DFT results

Within r2SCAN, AlHf₂ in No. 140 is found to have a resistivity times mean free path along worst axis of 19.5 ×10⁻¹⁶ Ω m².

niobium dioxide in No. 5 was studied in r2SCAN, where its resistivity times mean free path along worst axis equals 396 ×10⁻¹⁶ Ω m².

Within r2SCAN, W2Co3Rh3 in Pm is found to have a resistivity times mean free path along worst axis of 24.5 ×10⁻¹⁶ Ω m².

Within r2SCAN, Cu₄S₃Se in No. 31 is found to have a resistivity times mean free path along worst axis of 13.2 ×10⁻¹⁶ Ω m².

In₆La₂RhSn₂ in No. 123 was studied in r2SCAN, where its resistivity times mean free path along worst axis equals 28.3 ×10⁻¹⁶ Ω m².

In₆La₅Sc in No. 71 was studied in r2SCAN, where its resistivity times mean free path along worst axis equals 43.8 ×10⁻¹⁶ Ω m².

Within r2SCAN, CaRhZn in No. 74 is found to have a resistivity times mean free path along worst axis of 22.8 ×10⁻¹⁶ Ω m².

LaRu2Al10 in Cmcm was studied in r2SCAN, where its resistivity times mean free path along worst axis equals 45.7 ×10⁻¹⁶ Ω m².

Within r2SCAN, C₂Hf₃ScSe₂ in No. 156 is found to have a resistivity times mean free path along worst axis of 47.2 ×10⁻¹⁶ Ω m².

Within r2SCAN+U+rVV10, cobalt(III) bromide in No. 12 is found to have a resistivity times mean free path along worst axis of 50.0 ×10⁻¹⁶ Ω m² and a spin polarisation of current of 100 %.

Within r2SCAN, Li₄PbTl₃ in No. 139 is found to have a resistivity times mean free path along worst axis of 12.2 ×10⁻¹⁶ Ω m².

Within r2SCAN, Pd₆SSnTe in No. 107 is found to have a resistivity times mean free path along worst axis of 39.9 ×10⁻¹⁶ Ω m².

Ga₆TiZr in No. 123 was studied in r2SCAN, where its resistivity times mean free path along worst axis equals 9.51 ×10⁻¹⁶ Ω m².

Within r2SCAN, Cr₃SiTi₂ in No. 166 is found to have a resistivity times mean free path along worst axis of 10.4 ×10⁻¹⁶ Ω m².

La3Pd4Cu2 in C2/m was studied in r2SCAN, where its resistivity times mean free path along worst axis equals 35.8 ×10⁻¹⁶ Ω m².

ScTe₄Zr in No. 10 was studied in r2SCAN+rVV10, where its resistivity times mean free path along worst axis equals 43.8 ×10⁻¹⁶ Ω m².